DFT results

r2SCAN disordered spins gives MnAlB4 (P6/mmm) (transition: Néel) a mean-field Néel temperature T_N from disordered spin configurations of 1349 K.